Formula, Case, Theory, Remark, Result
"SiO2(101) (α-cristobalite, 4.9 single silanols/nm²)", "band of the Hf-O stretch of OH bonded to Hf (one mode per cell) at the reacting site before the step Hf-O-H* + Ti(OMe)4 → Hf-O-Ti(OMe)3* + MeOH (earlier: HfCl4 binds at O-H and loses Cl as HCl, then H2O replaces the grafted group's Cl with OH, releasing HCl (three times)), cell area 1.6 nm²", DFT-PBEsol, -, average length of the bonds undergoing the stretching vibration 1.915 Å
"Si(111), with one H on each top Si atom", "band of the C-C stretch of CH3 bonded to C (mixed with the rock of CH3 bonded to C; the higher in wavenumber of 2 such; 3 modes per cell) at the reacting site after the step Si-H* + Hf(NEtMe)4 → Si-Hf(NEtMe)3* + HNEtMe, 1.2 nm² cell", r²SCAN+rVV10, the product may have lower forms, average length of the bonds undergoing the stretching vibration 1.526 Å; Cartesian interatomic force constant along the bond 17.5 eV/Å²; contrib. of named motion to band 32 %